{"compound": "monoclinic NaNiO2", "method": "r²SCAN+U", "elastic modulus c11 [GPa]": 215, "elastic modulus c12 [GPa]": 74.7, "elastic modulus c13 [GPa]": 59.9, "elastic modulus c22 [GPa]": 326, "elastic modulus c23 [GPa]": 69.9, "elastic modulus c33 [GPa]": 215}
{"compound": "Sr2SnSbP", "space_group": "P2_1/m, no. 11", "method": "r²SCAN+rVV10", "elastic modulus c11 [GPa]": 50.3, "elastic modulus c12 [GPa]": 19.0, "elastic modulus c13 [GPa]": 26.6, "elastic modulus c22 [GPa]": 73.0, "elastic modulus c23 [GPa]": 29.7, "elastic modulus c33 [GPa]": 58.8}
{"compound": "Rb2BiSbO4", "space_group": "C2, no. 5", "method": "r2SCAN", "number of 5s electrons per antimony atom in filled states": 1.4, "band center ε_5s − E_VBM of occupied Sb states [eV]": -6.37, "number of 5p electrons per antimony atom in filled states": 1.7, "band center ε_5p − E_VBM of occupied Sb states [eV]": -3.13, "number of 2p electrons per oxygen atom in filled states": 5.1, "band center ε_2p − E_VBM of occupied O states [eV]": -2.40}
{"compound": "BaY4In5", "space_group": "P4/mmm, no. 123", "method": "r2SCAN", "average volume per atom [Å³ per atom]": 28.6}